DFT results

crystal; space group; system; theory; remark; result
Ge₂WSe₇; No. 5; -; r²SCAN+rVV10; -; "crystallographic density Dx 5.59 g/cm3; energy relative to competing phases 69 meV per atom; cohesive energy Ec 3.84 eV atom⁻¹"
MnFeH₂; No. 123; -; DFT (PBEsol); the magnetic order is undecided; "maximum local moment m_max 0.81 μB; μ_0M_s 0.00 T; modulus of the electron spin polarization P(EF) 0.00 %"
CrO(SO₄); No. 15; -; r²SCAN+U; -; "crystallographic density Dx 3.50 g/cm3; energy relative to competing phases 63 meV per atom"
MnZr₃N₅; No. 10; -; r2SCAN meta-GGA; -; "crystallographic density Dx 5.47 g/cm3; cohesive energy Ec 6.42 eV atom⁻¹"
Ca₂Ag₂SiO₅; No. 40; -; r2SCAN meta-GGA; -; total magnetic moment per atom 0.00 Bohr magnetons per atom
Ni2CoMoO6; C2/m; -; r²SCAN+U; -; total magnetic moment per atom 0.00 Bohr magnetons per atom
Ba₃WInP₄; No. 182; -; r2SCAN meta-GGA; -; "crystallographic density Dx 5.34 g/cm3; energy relative to competing phases 298 meV per atom; cohesive energy Ec 4.03 eV atom⁻¹; D(EF) 0.56 per eV per atom"
Nb4Mn6CoSi; P-3m1; -; DFT (PBEsol); -; "crystallographic density Dx 8.59 g/cm3; energy relative to competing phases 13 meV per atom; D(EF) 1.13 per eV per atom"
Fe₂AgGe; No. 147; -; r2SCAN meta-GGA; -; enthalpy of formation 0.00 eV atom⁻¹
MgSc₂O₄; No. 62; -; HSE06 hybrid DFT; -; calculated electronic band gap 5.59 eV
wurtzite MnO; P63mc; -; r²SCAN+U; -; calculated minimum direct energy gap 1.12 eV
Ti₃V₂N₅(101̄2) slab; No. 194; -; DFT (PBEsol); -; surface energy σ 2.02 J m⁻²
Li₁₆Cu₈V₇O₂₈(PO₄); No. 1; -; r²SCAN+U; -; "crystallographic density Dx 3.67 g/cm3; energy relative to competing phases 32 meV per atom"
alpha-dicobalt silicide; -; -; r2SCAN meta-GGA; -; total magnetic moment per atom 0.51 Bohr magnetons per atom
Ca₁₀Al₆Si₁₃N₃₀(001) slab; No. 1; -; r2SCAN meta-GGA; may be polar; surface energy σ 1.28 J m⁻²
GaNbTe₃; No. 12; -; r²SCAN+rVV10; -; total magnetic moment per atom 0.00 Bohr magnetons per atom
Ni₄Pd₁₃Sn₃; No. 74; -; r2SCAN meta-GGA; -; "shear modulus μ 56 GPa; Young's modulus (Y) 150 GPa"
Cu₂CdMn(AsO₄)₂; No. 12; -; r²SCAN+U; -; "maximum local moment m_max 4.27 μB; μ_0M_s 0.00 T; ferromagnetic stabilization energy relative to the lowest competing magnetic order -3 meV per magnetic atom"
HoCdMnScO₆; No. 14; -; r²SCAN+U; -; enthalpy of formation -2.86 eV atom⁻¹
WFe3P2; P21/m; -; r2SCAN meta-GGA; -; average volume per atom 11.7 Å³ per atom
BiNbReO6; Pna21; (110) surface; r2SCAN meta-GGA; -; ionization potential (IP) 4.38 eV
Ni2SeS; P-6m2; -; r²SCAN+rVV10; -; "crystallographic density Dx 6.37 g/cm3; energy relative to competing phases 8 meV per atom; cohesive energy Ec 4.32 eV atom⁻¹"
Y₂RuO₆; No. 61; -; r2SCAN meta-GGA; -; calculated minimum direct energy gap 1.14 eV
B₅O₃N₃(100) slab; No. 40; -; r2SCAN meta-GGA; -; surface energy σ 3.08 J m⁻²